Simulation summary

AuRhS2 [R-3m] was studied in r2SCAN, where its V/N equals 19 Å³ per atom.
Within PET-OMat-S+D3(BJ) (machine-learned potential), AlGaN2 [P3m1] (4 + 4 superlattice) is found to have a mean phonon thermal conductivity κph at a temperature of 300 K of 125.7 W/(m K), a κph(300 K) perpendicular to the c axis of 161.4 W/(m K), a κL along the c axis at 300 K of 54.26 W/(m K) and a mean κ_lat of the monoisotopic crystal at T = 300 K of 137.2 W/(m K).
Within SG4, MgSO4 [I41/amd] is found to have a computed minimum direct energy gap of 5.793 eV.
Cd3ZnSe3Te [Cm] (-0.75% uniaxial strain along [100]) was studied in HSE06, where its V/N equals 29 Å³ per atom.